{"formula": "adsorbed WO2Cl2 on tetragonal WSi2(112) (Si termination, 5.6 I/nm² preadsorbed)", "case": "periodic surface cell of 1.24 square nanometres", "xc": "rev-vdW-DF2", "remark": "the surface itself rearranges; the layer rearranges into a lower form than its reference; an adsorbed state may be short-lived; may include a further rebuilding of the surface", "maximum W–O bond distance in the adsorbate [Å]": 2.11}